compound  system  functional  remark  d(Zn_ads–Zn_surf), shortest [angstrom]  min. d(C–Zn), adsorbate C to surface Zn [angstrom]  min. d(Zn–O), adsorbate Zn to surface O [angstrom]  largest Zn-C bond length change, adsorbed minus free molecule [angstrom]  largest C-H bond length change, adsorbed minus free molecule [angstrom]
ZnEt2 adsorbed on bare amorphous InGaZnO4  coverage 0.86 per nm², intact  r2SCAN+rVV10  one small patch, and a learned potential made the glass; at best metastable, as a reacted form is lower in r2SCAN+rVV10  2.60  2.13  2.08  0.179  0.013